Calculated properties

formula, space group, theory, result
RbBrCl2, P63/mmc, r²SCAN, average electron effective mass 1.44 m_e
trigonal ordered Ba0.25Ca0.75Al2, P3m1, r²SCAN, cell parameter a 5.765 angstrom; lattice constant c 9.342 angstrom; ρ_calc 2.923 g/cm^3; ⟨d_NN⟩ 2.996 angstrom
V5Ru, Cmmm, MACE-MPA-0 (machine-learned potential), V/N 13.5 Å^3/atom
orthorhombic LuN2OTa, Pmc2_1, HSE, ρ_calc 10.73 g/cm^3; ⟨d_NN⟩ 2.019 angstrom; cell parameter a 3.912 angstrom; cell parameter along the b axis 5.554 angstrom; lattice constant c 5.698 angstrom; average Lu-site bond length (6 nearest neighbors) 2.399 angstrom